First-principles data

formula	space group	system	functional	remark	result	observed
tetragonal intermetallic LaSc5Al4	P4/mmm, no. 123	-	r2SCAN+SOC	-	density of states within about 0.2 eV of the Fermi level 0.532 states/eV per atom	-
trigonal lead silicide (PbSi2)	P3m1, no. 156	-	PBEsol	-	lattice constant a 4.174 Å; lattice constant c 20.63 Å	-
tetragonal MgCu2SiTe4	I-42m, no. 121	Ga_Si, 1 in 4	PBEsol	-	substitution energy -0.52 eV	-
AuCoS2	P63/mmc	(11-20) surface, 5.0 Å film	HSEsol	-	electron affinity 5.45 eV	-
hexagonal molybdenum gallium boride (Mo2GaB)	P63/mmc, no. 194	(11-20) face, 7.7 Å film	vdW-DF3-opt2	doubtful: it includes the strain energy of another functional's geometry	surface energy 3.08 J/m²	-
orthorhombic intermetallic YNiAl3	Pnma, no. 62	-	r2SCAN	-	density of states within about 0.4 eV of the Fermi level 0.419 states/eV per atom	-
PtTeSe4	-	neutral V_Se (next to 2 Pt and 1 Te) in a sheet, 36-atom cell	HSEsol	doubtful	electron affinity 4.93 eV	-
MoW7N8	Imm2	-	r2SCAN	-	mean distance from W to its 6 nearest neighbours 2.190 Å	-
orthorhombic gold silicide (Au4Si)	C2221, no. 20	(100) face, 11.7 Å film	r2SCAN	-	density of states within about 0.2 eV of the Fermi level 0.197 states/eV per atom	-
orthorhombic intermetallic Ba2Pt5Ga4	Fmmm, no. 69	-	r2SCAN+SOC	-	density of states within about 0.4 eV of the Fermi level 0.372 states/eV per atom	-
tetragonal rhodium palladium antimonide (Rh2PdSb)	I4/mmm, no. 139	neutral V_Rh, 32-atom cell, from the pure elements	PBEsol	-	formation energy 0.35 eV	-
tetragonal intermetallic Ti3MoCo2(101)	P4/mmm, no. 123	5.7 Å film	PBEsol	-	density of states within about 0.2 eV of the Fermi level 1.208 states/eV per atom	-
B-tantalum pentoxide	-	Ir_Ta, 1 in 8	vdW-DF2	doubtful: it includes the strain energy of another functional's geometry	substitution energy 9.00 eV	-
trigonal ZrMoSeTe3	P3m1, no. 156	neutral V_Te (site 3 of 3), 24-atom cell, from the pure elements	r2SCAN	doubtful: it includes the strain energy of another functional's geometry	formation energy 1.33 eV	-
monoclinic intermetallic AuAg3	C2/m, no. 12	neutral V_Ag (next to 8 Ag and 4 Au), 36-atom cell, Ag-rich	vdW-DF-C09	doubtful: it includes the strain energy of another functional's geometry	formation energy 1.35 eV	-
tetragonal intermetallic Co8In(001)	I4/mmm, no. 139	3.6 Å film	r2SCAN	-	surface energy 1.99 J/m²	-
rhombohedral MoV4SSe9	R3m, no. 160	neutral v_Se (site 3 of 9), 45-atom cell, from the pure elements	rVV10	-	formation energy 1.25 eV	-
monoclinic SiSn	C2, no. 5	neutral V_Sn (site 3 of 3), 30-atom cell, Sn-rich	PET-OMAD-S (machine-learned potential)	-	formation energy 1.61 eV	-
hematite (ferric oxide)	-	(11-20) face, 4.7 Å film	HSE06	doubtful: it includes the strain energy of another functional's geometry	surface energy 2.03 J/m²	Fe2O3 (R-3c): mean surface energy 1.35 J/m² (300 K)
rock-salt manganese mononitride	-	Bi_Mn, 1 in 16	HSEsol	not the ground state; doubtful	net spin moment of the cell 59.93 μB	-
Pd2TeSe3	Pc	neutral Se-on-Pd antisite (next to 4 Se and 2 Te), 24-atom cell	OFR2	-	density of states within about 0.4 eV of the Fermi level 0.550 states/eV per atom	-
TaNbW2	P4/mmm	(110) surface, 9.1 Å film	vdW-DF3-opt1	-	work function 4.85 eV	-
Ni2B2ClF9	P1	far pair	PBEsol	not the ground state	calculated gap between filled and empty levels 0.471 eV	-
orthorhombic intermetallic NbCo5	Cmmm, no. 65	-	r2SCAN	-	density of states within about 0.2 eV of the Fermi level 0.656 states/eV per atom; spin polarisation near the Fermi level -58.82 %; largest spin moment on one atom 1.764 μB	-